Calculated properties

| crystal | functional | remark | energy per atom referenced to the P63/mmc structure [meV per atom] |
|---|---|---|---|
| wurtzite BN | DFT (PBEsol) | doubtful: it includes the strain energy of another functional's geometry | -18.26 |